First-principles data

low-density a-InGaZnO$_4$ (ρ = 5.53 g/cm³), In atom (bonded to 5 O; to 6 O without the defect; 3.69 Å from the defect) at interstitial H (charge -1; as H on metal; nearest metals Zn at 1.7 Å, Ga at 1.8 Å, Zn at 2.2 Å, Ga at 2.9 Å and Ga at 3.1 Å); HSE06 on r2SCAN geometries (remark: such values missed their lab check, which had only other elements; a learned potential made the glass; usually not the lowest form at this charge); C_Q (e²qQ/h) of ¹¹⁵In: -176 MHz